{"compound": "In3AlZn4Rh4Ir4", "space_group": "#215", "method": "MACE-MPA-0 (machine-learned potential)", "formation energy from the elements [eV/atom]": -0.34}